Simulation summary

Calculations on the band of the C-C stretch of CH bonded to two C and Ru (mixed with the bend of CH bonded to two C and Ru; the higher in wavenumber of 2 such; 2 modes per cell) at the reacting site before the step O-Ru(C5H5)* + HCOOH → O-Ru(O2CH)* + CpH (earlier: RuCp2 binds at O-H and loses Cp as CpH) on alpha-cristobalite SiO2 (101) surface carrying 4.9 × 10¹⁴ single silanols/cm² (slab model with a cell area of 1.6 nm²) with r2SCAN+rVV10 (remark: not checked against measurements) yield an infrared intensity (per cell, field normal to the surface) of 0.6 km/mol.